| compound | symmetry | theory | net magnetization [μB per atom] |
|---|---|---|---|
| V3Co2Ga2 | #166 | r2SCAN | 0.00 |
| MnPdAsO6 | C2/c | r²SCAN+U | 0.44 |